crystal; space group; functional; result
orthorhombic PaBrCl4; Pnnm; r²SCAN+rVV10; "protactinium 6d occupation number per atom 2.5; protactinium 5f occupation number per atom 1.6; band center ε_5f − E_VBM of occupied Pa states -0.96 eV; bromine 4p occupation number per atom 5.2; band center ε_4p − E_VBM of occupied Br states -1.31 eV; chlorine 3p occupation number per atom 5.1"
hexagonal BaSrNi4Sn2; P-6m2; DFT-r2SCAN; "tin 5p occupation number per atom 3.5; occupied Sn 5p band centre relative to E_F -3.02 eV"
orthorhombic Ti3Mo2Zn; Cmmm; DFT-r2SCAN; "titanium 3d occupation number per atom 2.9; occupied Ti 3d band centre relative to E_F -1.48 eV; molybdenum 4d occupation number per atom 5.6; occupied Mo 4d band centre relative to E_F -1.69 eV; zinc 3d occupation number per atom 9.9; occupied Zn 3d band centre relative to E_F -7.10 eV"
Sr4Sb2O9; P21/c; DFT-r2SCAN; "antimony 5s occupation number per atom 0.7; band center ε_5s − E_VBM of occupied Sb states -7.42 eV; antimony 5p occupation number per atom 1.1; band center ε_5p − E_VBM of occupied Sb states -3.98 eV; oxygen 2p occupation number per atom 5.2; band center ε_2p − E_VBM of occupied O states -1.68 eV"
Hf3TiN4; R-3m; DFT-r2SCAN; "hafnium 5d occupation number per atom 2.4; occupied Hf 5d band centre relative to E_F -4.91 eV; titanium 3d occupation number per atom 2.5; occupied Ti 3d band centre relative to E_F -3.48 eV; nitrogen 2p occupation number per atom 4.2; occupied N 2p band centre relative to E_F -5.80 eV"
tetragonal WNi12Sn3; P4/mmm; DFT-r2SCAN; "tungsten 5d occupation number per atom 5.0; occupied W 5d band centre relative to E_F -4.17 eV; nickel 3d occupation number per atom 8.9; occupied Ni 3d band centre relative to E_F -2.22 eV; tin 5s occupation number per atom 1.4; occupied Sn 5s band centre relative to E_F -8.88 eV"
C12H9MnO3S; P21/m; r²SCAN+rVV10; "oxygen 2p occupation number per atom 4.4; band center ε_2p − E_VBM of occupied O states -6.72 eV; sulfur 3p occupation number per atom 3.7; band center ε_3p − E_VBM of occupied S states -4.32 eV"
orthorhombic Ca2AlSi2; Immm; DFT-r2SCAN; "aluminum 3p occupation number per atom 2.6; occupied Al 3p band centre relative to E_F -3.04 eV; silicon 3p occupation number per atom 3.5; occupied Si 3p band centre relative to E_F -2.65 eV"
cubic NiRhPtSn; F-43m; DFT-r2SCAN; "nickel 3d occupation number per atom 8.9; occupied Ni 3d band centre relative to E_F -1.35 eV; rhodium 4d occupation number per atom 8.5; occupied Rh 4d band centre relative to E_F -2.57 eV; platinum 5d occupation number per atom 9.1; occupied Pt 5d band centre relative to E_F -3.92 eV"
MgCu4As2; P42/mnm; DFT-r2SCAN; "copper 3d occupation number per atom 9.7; occupied Cu 3d band centre relative to E_F -3.44 eV; arsenic 4s occupation number per atom 1.7; occupied As 4s band centre relative to E_F -12.06 eV; arsenic 4p occupation number per atom 4.5; occupied As 4p band centre relative to E_F -4.26 eV"
monoclinic La2Ni6GaSi; C2/m; DFT-r2SCAN; "lanthanum 5d occupation number per atom 2.2; occupied La 5d band centre relative to E_F -2.67 eV; lanthanum 4f occupation number per atom 0.2; occupied La 4f band centre relative to E_F -1.83 eV; nickel 3d occupation number per atom 8.9; occupied Ni 3d band centre relative to E_F -2.03 eV"
orthorhombic HfRhAs; Pnma; DFT-r2SCAN; "arsenic 4p occupation number per atom 3.6; occupied As 4p band centre relative to E_F -5.02 eV"
tetragonal Ra2CuAmO6; I4/mmm; r²SCAN+U; "copper 3d occupation number per atom 9.2; band center ε_3d − E_VBM of occupied Cu states -3.67 eV; americium 6d occupation number per atom 1.7; band center ε_6d − E_VBM of occupied Am states -3.75 eV; americium 5f occupation number per atom 5.8; band center ε_5f − E_VBM of occupied Am states -1.86 eV"
monoclinic Li2FeGaO4; P2/m; r²SCAN+U; "iron 3d occupation number per atom 5.6; band center ε_3d − E_VBM of occupied Fe states -5.78 eV; gallium 4s occupation number per atom 0.5; band center ε_4s − E_VBM of occupied Ga states -5.94 eV; gallium 4p occupation number per atom 0.7; band center ε_4p − E_VBM of occupied Ga states -4.12 eV"
tetragonal ordered VW0.5Mo0.5; P4/mmm; DFT-r2SCAN; "vanadium 3d occupation number per atom 3.9; occupied V 3d band centre relative to E_F -1.59 eV; tungsten 5d occupation number per atom 5.0; occupied W 5d band centre relative to E_F -2.20 eV; molybdenum 4d occupation number per atom 5.4; occupied Mo 4d band centre relative to E_F -2.09 eV"
Sc2PtCu2AuAl2; P-4m2; DFT-r2SCAN; "gold 5d occupation number per atom 9.5; occupied Au 5d band centre relative to E_F -5.67 eV; aluminum 3p occupation number per atom 2.7; occupied Al 3p band centre relative to E_F -3.37 eV"